At the Stillinger-Weber (force field) level, an isolated sheet of Mo1 S1 Se1 (uniaxial Δa/a0 = +3.6% at fixed transverse dimensions, with a the shortest lattice vector) shows a strain energy per atom of 11.66 meV atom⁻¹ and a uniaxial stress (tension positive) of 3.345 N/m.